When HfTi5In2 in Cmmm, no. 65 is calculated with r²SCAN+D3(BJ)-ATM (remark: doubtful: the average over energy may be far from the value at the Fermi level itself, and can even change the other way), the average DOS within approximately ±0.4 eV of the Fermi level is 0.980 states/eV per atom.
When WPt5 in P4/mmm, no. 123 is calculated with PBEsol, the average DOS within approximately ±0.4 eV of the Fermi level is 1.108 states/eV per atom and the ω_max(Γ) of the simulation cell is 193.3 cm-1.
When WIn2SbO8 in Cmmm, no. 65 is calculated with r²SCAN-L, the average DOS within approximately ±0.4 eV of the Fermi level is 0.121 states/eV per atom.
We ran PBEsol on Y3LuGa4 in Cm, no. 8 and found that its average DOS within approximately ±0.4 eV of the Fermi level is 0.790 states/eV per atom, its Hill-averaged shear modulus GH is 46.31 GPa, its aggregate Young's modulus Y (VRH) is 115.1 GPa, its ω_max(Γ) of the simulation cell is 208.0 cm-1, its νH is 0.243 and its isotropic aggregate VP is 4.552 km/s.